Simulation summary

crystal  space group  system  method  remark  substitution energy [eV]
HfTaNb2N4  P3m1  S substituting for N (next to 3 Hf and 3 Nb), 1 in 16  PBE  doubtful: it includes the strain energy of another functional's geometry  3.30
zinc telluride  -  As(Te) defect, 1/16 substitution  SevenNet-0 (machine-learned potential)  -  0.86